DFT results

Crystal & Functional & Remark & Base-10 logarithm of the forward reaction rate constant in s⁻¹ at 200 °C & Base-10 logarithm of the forward reaction rate constant in s⁻¹ at 300 °C & Base-10 logarithm of the forward reaction rate constant in s⁻¹ at 400 °C & Base-10 logarithm of the per-site reverse rate constant in s⁻¹ at 300 °C and unit coverages \\
\hline
bond scission of adsorbed CH$_{3}$C(C)C(C)CH$_{2}$ that gives CH$_{2}$C(C)C(C)CH$_{2}$* and H* on ruthenium (10$\bar{1}$5) & harmonic transition-state theory on optB88-vdW//rev-vdW-DF2 & the same calculation in rev-vdW-DF2 missed its lab check on barriers & 5.0 & 6.4 & 7.3 & 4.5 \\